Simulation summary

Crystal & Case & Theory & Remark & ⁷¹Ga C_Q [MHz] \\
\hline
low-density amorphous InGaZnO$_{4}$ (4.75 g/cm³) & Ga atom (bonded to 4 O at 1.82 to 1.84 Å), non-defective cell, melt-quench realization 3 & r²SCAN with semicore states & such values missed their lab check; a learned potential made the glass & -10.3 \\